Computed values

We ran transition-state theory on HSE06-D3(BJ)//r2SCAN+rVV10 on the etch step (*Si)2(*SiF)SiF + Cl2(g) → (*Si)2SiClF + *SiClF (Cl2 breaking the Si-Si dimer bond) on (2×1) Si(100) with one fluorine atom chemisorbed on each atom of the surface dimers (A_cell = 1.18 nm²) (remark: r2SCAN+rVV10 missed its lab check on barriers; a lower path may exist; for an etchant aimed at that atom, though a free one may go elsewhere) and found that its log10 of the forward rate per vacant site (s⁻¹) from the gas at a reactant partial pressure of 1 Torr and 25 °C is -3.8, its log10 of the forward rate per vacant site (s⁻¹) from the gas at a reactant partial pressure of 1 Torr and 250 °C is -1.1, its log10 of the forward rate per vacant site (s⁻¹) from the gas at a reactant partial pressure of 1 Torr and 600 °C is 0.5, its log10 of the rate constant in s⁻¹ for passage from the adsorbed state through the TS at 25 °C is 2.7 and its log10 of the rate constant in s⁻¹ for passage from the adsorbed state through the TS at 250 °C is 6.6.

We ran transition-state theory on HSE06-D3(BJ)//r2SCAN+rVV10 with a CCSD(T) cluster correction on the etch step (*Ge)2(*GeBr)GeBr + MeOH(g) → (*Ge)2(*GeBr)Ge(OCH3) + HBr(g) (MeOH replacing Br) on Ge(100)-(2×1), with one Br on each dimer atom (1.28 nm² cell) (remark: r2SCAN+rVV10 missed its lab check on barriers; the saddle may be that of another motion) and found that its log10 of the forward rate per vacant site (s⁻¹) from the gas at a reactant partial pressure of 1 Torr and 25 °C is -13.0, its log10 of the forward rate per vacant site (s⁻¹) from the gas at a reactant partial pressure of 1 Torr and 250 °C is -7.1, its log10 of the forward rate per vacant site (s⁻¹) from the gas at a reactant partial pressure of 1 Torr and 600 °C is -3.8, its log10 of the rate constant in s⁻¹ for passage from the adsorbed state through the TS at 25 °C is -6.6 and its log10 of the rate constant in s⁻¹ for passage from the adsorbed state through the TS at 250 °C is 0.4.

When the reaction (O)2ZrCl2* + H2O → (O)2ZrCl(OH)* + HCl (co-reactant's ligand exchange; following O-H* + ZrCl4 → O-ZrCl3* + HCl and then O-H* + O-ZrCl3* → (O)2ZrCl2* + HCl; the grafted Zr is bonded to two O and one OH of the surface) on amorphous SiO2 with 4.1 OH per nm² (1.45 nm² cell) is calculated with transition-state theory on rev-vdW-DF2//r2SCAN+rVV10 (remark: r2SCAN+rVV10 missed its lab check on barriers; one patch of a glass that a learned potential made; the products lie above the transition state), the log10 of the gas-surface reaction rate per available site (s⁻¹) at a reactant partial pressure of 1 Torr and 200 °C is 3.9, the log10 of the gas-surface reaction rate per available site (s⁻¹) at a reactant partial pressure of 1 Torr and 300 °C is 3.5, the log10 of the gas-surface reaction rate per available site (s⁻¹) at a reactant partial pressure of 1 Torr and 400 °C is 3.3, the lg(k/s⁻¹) for passage over the barrier from the adsorbed state at 100 °C is 2.1, the lg(k/s⁻¹) for passage over the barrier from the adsorbed state at 200 °C is 4.1 and the lg(k/s⁻¹) for passage over the barrier from the adsorbed state at 300 °C is 5.4.